Formula & Space group & Functional & Computed bandgap energy [eV] \\
\hline
La2ZrN2Se2 & I4/mmm & HSE12 & 1.9 \\